Calculated properties

Crystal & Functional & Enthalpy change of the reaction at 298 K [eV] \\
\hline
reaction Ti(C6H6)2(g) + 2 SiH3N(CH3)2(g) → TiSi2(s) + C6H6(g) + 2 CH3NCH2(g) + 3 C2H2(g) + 4 H2(g) & CCSD(T) with measured sublimation enthalpies and rev-vdW-DF2's formation energy of the solid & 6.94 \\